DFT results

We ran r²SCAN on Zr₃InN (#47) and found that its electronic DOS in a window of about ±0.2 eV centered on the Fermi energy is 0.632 states/eV per atom, its orientationally averaged unscreened plasma frequency is 3.392 eV and its product of resistivity and electron mean free path, averaged over directions is 15.97 10⁻¹⁶ Ω m².
When BaHgSbH (#129) is calculated with HSE, the electronic DOS in a window of about ±0.2 eV centered on the Fermi energy is 0.136 states/eV per atom, the elastic stiffness coefficient c11 is 75.36 GPa, the elastic stiffness coefficient c12 is 23.08 GPa, the elastic stiffness coefficient c13 is 25.36 GPa, the elastic stiffness coefficient c33 is 36.01 GPa and the elastic stiffness coefficient c44 is -13.35 GPa.
When Zr₂V₃Al (#166) is calculated with BEEF-vdW, the V/N is 17.0 Å³/atom.
When VGaF₆ (#148) is calculated with HSE, the highest spin magnetic moment among all atomic sites is 1.666 μ_B.